Calculated properties

crystal & symmetry & case & functional & remark & result \\
\hline
amorphous InGaZnO4 (cooled at 3 K/ps) & - & Zn atom (bonded to 4 O; 3.41 Å from the defect) at interstitial H (charge -1; as a hydroxyl; nearest metals Ga at 2.4 Å, In at 2.6 Å, Ga at 2.7 Å, Ga at 2.9 Å and Zn at 3.1 Å) & r²SCAN & not checked against measurements; a learned potential made the glass; metals trap two of the electrons, and in HSE06 such forms are almost never as stable as charge +1; without the cell's charged background, about 0.2 eV higher per unit of positive charge; with the core hole its sign may differ & Zn 1s binding energy shift in the initial-state approximation, relative to the Zn mean in the pristine film 0.06 eV; Zn 1s BE shift (initial state only, same atom, defective minus pristine) -0.10 eV \\
dissociation of adsorbed CCHCHC into adsorbed CHCHC and C on Si/Ti-terminated C54 TiSi2(131) (a < b < c setting) & - & - & harmonic transition-state theory on optB88-vdW//rev-vdW-DF2 & the same calculation in rev-vdW-DF2 missed its lab check on barriers; the surface itself rearranges; the saddle has no imaginary mode on a rigid slab; the barrier may be too low, as DFT didn't follow the whole path & log₁₀(k_−1/s⁻¹), reverse step, per site with θ = 1 for each reacting adsorbate, T = 300 °C 2.8 \\
amorphous In-Ga oxide (In:Ga = 1:2) & - & O atom (bonded to 2 In and 1 Ga; 3.11 Å from the defect) at an O vacancy (charge 0; the missing O was bonded to 1 In and 2 Ga; nearest metals Ga at 1.4 Å, Ga at 2.0 Å, In at 2.1 Å, Ga at 3.4 Å and Ga at 3.4 Å) & r²SCAN & such values missed their lab check; a learned potential made the glass & NQCC C_Q for ¹⁷O 5.36 MHz; η (EFG) 0.45 \\
interstitial H in amorphous In-Ga-Zn oxide (In:Ga:Zn = 5:1:3) & - & - & DD-PBE0 & a learned potential made the glass; not checked against measurements & σ of the lowest one-hop proton barrier to another O over sites, charge +1 0.26 eV \\
bare (100) face of MgO & - & Cl atom (bonded to B, and to Mg of the surface; one of 3 alike) of intact adsorbed BCl3, coverage 0.71 per nm² & PBEsol ΔSCF on r²SCAN+rVV10 geometries & its lab check passed, but had no case like this; a bond of the surface opens & Cl 2p3/2 XPS binding energy referred to the vacuum level of the surface before adsorption and calibrated to a single measured peak 203.81 eV \\
amorphous In-Ga-Zn oxide (In:Ga:Zn = 3:2:1) & - & In atom (neighbours O at 2.03, 2.12, 2.13, 2.18 and 2.29 Å; nearest metal Ga at 3.13 Å; 4.57 Å from the defect) at an O vacancy holding one H (charge 0; as H on metal; the missing O was bonded to 2 In and 1 Ga; nearest metals Ga at 1.9 Å, In at 2.0 Å, In at 2.3 Å, Ga at 3.3 Å and Zn at 3.4 Å) & HSE06 on r²SCAN geometries & a learned potential made the glass; it may ionize in a larger cell; this form is never the stable one in HSE06 & s-projected atomic spin population (PAW sphere) 0.003 electrons; p spin population ρ_p inside the atom's PAW sphere 0.002 electrons; on-site d spin population (PAW sphere) 0.001 electrons \\
m-zirconium(IV) oxide & - & S substituting for O (S_O), in its lowest form at each charge & DD-r²SCAN & not checked against measurements & acceptor ionization energy (−/0) 5.57 eV; pressure coefficient of ε(0/-1) − E_V 26 meV/GPa; d[E_C − ε(0/-1)]/dP -24 meV/GPa \\
amorphous Al2O3 surface with F at an areal density of 7.2 atoms/nm² & - & surface Al atom (bonded to F and 4 O, and to F of the adsorbate; 1.8 Å below the adsorbate-free surface's top heavy atom) beside intact adsorbed CHF3, coverage 0.90 per nm² & HSE06 ΔSCF on r²SCAN+rVV10 geometries & its lab check passed, but had no case like this; one small patch, and a learned potential made the glass; the surface is metastable, as it has a lower form & Al 2p3/2 binding energy shift relative to the substrate peak 0.98 eV \\
Ni5Al3 & Cmmm, no. 65 & Ni antisite on the Al site (Ni_Al), site of multiplicity 2 and symmetry mmm, with the a axis shorter than b & r²SCAN & - & point-defect relaxation volume from a 128-site supercell calculation -3.7 Å^3; Bader charge of the Ni antisite atom -0.37 e \\
elemental silicon-I & - & N interstitial (N_i), charge +1, C2v symmetry & HSE06 at r²SCAN's lattice & - & d_min(N–Si) at the defect (64-atom host supercell, 1 k-point) 1.690 Å \\
α-cristobalite SiO2(101) with 4.9 single silanols per nm² & - & surface O atom (bonded to Si, and to Ga of the adsorbate; accepting an H bond from O; 0.4 Å below the adsorbate-free surface's top heavy atom) beside the adsorbed product of the step O-H* + GaEt3 → O-GaEt2* + C2H6, coverage 0.61 per nm² & r²SCAN ΔSCF on r²SCAN+rVV10 geometries & its lab check passed, but had no case like this; the product may have lower forms & O 1s XPS binding energy referred to the vacuum level of the surface before adsorption and calibrated to a single measured peak 536.37 eV; O 1s binding energy shift relative to the substrate peak -1.60 eV; initial-state term of ΔE_B(O 1s) relative to the substrate line -1.02 eV; core-hole screening contribution to the O 1s BE shift relative to the substrate signal -0.58 eV \\
amorphous In-Ga oxide (In:Ga = 3:1) & - & O atom (bonded to 2 In and 1 Ga; to 3 In and 1 Ga without the defect; 2.48 Å from the defect) at an O vacancy (charge +2; the missing O was bonded to 3 In and 1 Ga; nearest metals In at 2.4 Å, In at 2.4 Å, In at 2.7 Å, Ga at 3.0 Å and Ga at 3.5 Å) & r²SCAN & such values missed their lab check; a learned potential made the glass; includes a lasting rearrangement of the glass; the sign means little, as η is near 1 & NQCC C_Q for ¹⁷O 4.60 MHz; η (EFG) 0.93 \\
a free-standing (111) film of 5 cation layers cut from monoclinic (P21/c) HfO2 & - & with 2 × (O replaced by 2 F) on each face per 49 Å² cell & r²SCAN+rVV10 & not checked against measurements & (d_1,2 − d_bulk)/d_bulk for cation planes numbered from the surface (mean over both sides of the slab) 0.6 %; (d_2,3 − d_bulk)/d_bulk for cation planes numbered from the surface (mean over both sides of the slab) 0.1 % \\
the gas-phase dissociation SiF2(OH)2⁺ → SiF(OH)2⁺ + F & - & - & ωB97M-V//ωB97X-D3(BJ) & not checked against measurements & ΔE of dissociation at 0 K 2.41 eV \\
gallium monoarsenide (GaAs) & F-43m, no. 216 & Mg on Ga's site at the As core of the 30° Shockley partial, Burgers vector 1/6⟨112⟩, line along ⟨110⟩, glide plane (111), core structure: glide set, with its core atoms paired along the line, one defect per 16.0 Å of line & HSE06 on r²SCAN geometries & the same calculation in r2SCAN missed its lab check in Si; includes the potential of a charged line, which depends on the cell & segregation energy to the dislocation for charge state -1, sign chosen so that positive means attraction 0.58 eV \\
CCHCHC(O)CHC/Ru(10-15) & - & - & rev-vdW-DF2 & - & net atoms-in-molecules (AIM) charge of the adsorbate -1.56 e; change in work function due to adsorption of one adsorbate per 1.35 nm² -0.11 eV; highest harmonic vibrational frequency of the adsorbate 3033 1/cm \\
NbAl3 & I4/mmm & interstitial H, most stable site, H next to 1 Nb and 4 Al, H taken from H2 gas & RPBE on rescaled r²SCAN geometries & not checked against measurements & solution energy without ZPE correction 0.64 eV; ΔE_sol (with r2SCAN ZPE correction) 0.69 eV \\
gas-phase dissociative ionization e⁻ + HfCpMe → HfMe + Cp⁺ + 2 e⁻ & - & - & B2GP-PLYP-D3(BJ)//ωB97X-D3(BJ) & not checked against measurements & reaction threshold energy from thermochemistry at 0 K 12.65 eV \\
the first transition state in the aqueous oxidation of the In-As bond of In(OH)2(H2O)-AsH2 (a cluster model of InAs) by Cl2 & - & 3 further explicit waters, etchant at 1 mol/L, multistep oxidation; at this point: In-Cl forms, As-Cl forms and Cl-Cl breaks & B3LYP-D4/C-PCM & - & In(central)–As(leaving) bond length 2.612 Å; absolute value of the imaginary frequency 69 1/cm; d(In–Cl) of the forming bond 4.809 Å; attack angle relative to the bond to the leaving group 87 degrees \\
the reaction Si3H8* → SiH3SiH2SiH2* + H* on Si-terminated PtSi(011) (axes b < a < c) & - & - & harmonic transition-state theory on optB88-vdW//rev-vdW-DF2 & the same calculation in rev-vdW-DF2 missed its lab check on barriers & 200 °C forward rate constant, log10(k/s⁻¹) 8.2; 300 °C forward rate constant, log10(k/s⁻¹) 8.9; 400 °C forward rate constant, log10(k/s⁻¹) 9.3; log₁₀(k_−1/s⁻¹), reverse step, per site with θ = 1 for each reacting adsorbate, T = 300 °C -1.8; log₁₀ of the surface reaction probability per collision from the gas phase at 300 °C -2.7 \\
ZrCp2Me2 adsorbed on bare Cu(111) & - & coverage 1.14 per nm², intact & r²SCAN+rVV10 & - & net QTAIM charge of the adsorbate 0.04 e; change in surface work function due to the adsorbate -1.10 eV \\
3-layer stack of MoSi2N4 in AbBcBbA BcCaCcB AbBcBbA stacking & - & sites lettered from the bottom, anions in capitals & DFT-LDA & not checked against measurements & VBM relative to the vacuum level above -5.534 eV; CBM vs. vacuum (top surface) -3.950 eV \\
one Pd atom on a free-standing 1H-WSe2 monolayer with an Se tetravacancy, two adjacent sites vacant in both the top and bottom faces & - & where it lands, in a periodic sheet of 77 atoms & r²SCAN+rVV10 & - & E_HOMO vs. vacuum level on the side with the atom -5.26 eV; lowest unoccupied eigenvalue aligned to the electrostatic vacuum potential on the atom's side -4.40 eV \\
gas-phase electron-impact dissociative ionization IrCl3(OH) + e⁻ → OH⁺ + IrCl3 + 2e⁻ & - & - & CCSD(T)//ωB97X-D3(BJ) & not checked against measurements & reaction threshold energy from thermochemistry at 0 K 15.41 eV \\